Calculated properties

ZnGeO3 [Pnma], (001) surface, 10.0 Å film by DFT (PBEsol) => surface energy σ 1.3 J m-2
NiBi2O6 [No. 136], (001)-oriented surface, 9.8 Å slab by DFT-LDA (remark: doubtful: it includes the strain energy of another functional's geometry) => surface energy σ 1.2 J m-2
RuCo2Cu [No. 119], (100)-oriented surface, 7.0 Å slab by MACE-MPA-0 (machine-learned potential) => surface energy σ 2.1 J m-2
CaMgGe [P4/nmm], (001) surface, 14.6 Å film by DFT-LDA (remark: doubtful: it includes the strain energy of another functional's geometry) => surface energy σ 0.6 J m-2
Sr2ZnSb2 [No. 36], (100)-oriented surface, 6.9 Å slab by DFT (PBEsol) => surface energy σ 0.8 J m-2
Ba2MgAs2 [No. 36], (100)-oriented surface, 9.1 Å slab by r²SCAN+SOC (remark: doubtful: it includes the strain energy of another functional's geometry) => surface energy σ 0.8 J m-2
NaCl-type ThN, (001)-oriented surface, 15.4 Å slab by LDA (VWN) (remark: doubtful: it includes the strain energy of another functional's geometry) => surface energy σ 1.5 J m-2
Ti2Al3 [I4/mmm], (100) surface, 7.0 Å film by HSE06 hybrid DFT (remark: doubtful: it includes the strain energy of another functional's geometry) => surface energy σ 1.6 J m-2
ScSeS [No. 12], (001)-oriented surface, 15.1 Å slab by HSE06 hybrid DFT => surface energy σ 0.3 J m-2
IrAl6Si2 [No. 189], (10-10)-oriented surface, 11.5 Å slab by mBEEF (remark: doubtful: it includes the strain energy of another functional's geometry) => surface energy σ 0.8 J m-2
Y2RhGa3 [No. 194], (10-10)-oriented surface, 9.4 Å slab by vdW-DF-C09 (remark: doubtful: it includes the strain energy of another functional's geometry) => surface energy σ 1.4 J m-2
SrCuBi [P63/mmc], (11-20) surface, 6.9 Å film by DFT (PBEsol) => surface energy σ 0.8 J m-2